compound	symmetry	case	theory	remark	result
trigonal InGa2PSb2	P3m1, no. 156	(11-20) surface, film thickness 4.3 Å	PBE+D3(BJ)	-	calculated band gap 1.40 eV
monoclinic Ga4Al2SbAs5	Cm, no. 8	-	r2SCAN	-	direction-averaged hole mass mh (harmonic mean) 0.155 m_e
cubic IrSi (iridium monosilicide)	P213, no. 198	neutral point defect V_Si, 32-site supercell	PBEsol	-	average outward breathing displacement of the defect's nearest neighbours -0.011 Å; maximum host-atom displacement 0.134 Å
TiRuSi	-	film with its surfaces parallel to the (001) planes, ca. 7 Å thick, in the ordered crystal's own setting, outermost Si sites occupied by C	PBE	-	average nearest-neighbor distance ⟨dNN⟩ 2.187 Å; vertical distance between the top and bottom atoms 5.561 Å; nearest-neighbour separation between a substitutional atom and the host film 2.005 Å
ScH2Cl	P6/mmm	-	LDA	-	volume 12.6 Å3/atom
monoclinic CoNiCuAl3	C2, no. 5	-	PBEsol	-	length of lattice vector a 4.091 Å; length of lattice vector b 12.32 Å; c lattice constant 2.841 Å
SnGeSi	P3m1	neutral Cu interstitial, 24-atom cell	r2SCAN	-	DOS near EF (about ±0.4 eV) 0.114 states/eV per atom
NbSnPtSe2S4	-	2D slab	PBEsol	doubtful	DOS near EF (about ±0.4 eV) 0.385 states/eV per atom